Simulation summary

| crystal | symmetry | case | method | result |
|---|---|---|---|---|
| NbMoReWS₈ | Pmm2 | biaxial ε∥ = -2%, (010) plane | r²SCAN+rVV10 | density of states within about 0.4 eV of the Fermi level 0.357 states/eV per atom |
| HfZrTi2NbN5 | Imm2 | +2% uniaxial strain along [010] | r²SCAN | volume 10.9 Å³/atom |